Calculated properties

With HSE06, we obtain for CaTiGe2O7 (C2) (-1% biaxial strain in the (001) plane) a lattice parameter along the a axis of 6.796 angstrom, a unit cell dimension b of 8.379 angstrom, a c-axis lattice parameter of 4.818 angstrom, a density ρ of 4.248 g/cm^3, a mean NN distance of 1.799 angstrom and a shortest O nearest-neighbour distance of 1.719 angstrom.